Simulation summary

r2SCAN gives F migration by the interstitial mechanism in V2N (P-31m) (at the highest saddle for diffusion within the (001) plane, F next to 6 V and 2 N) a d_min(F-V) of 2.00 Å, a d_min(F-N) of 2.38 Å, a F offset from the nearest ideal V position of 1.68 Å and a F jump distance of 1.05 Å.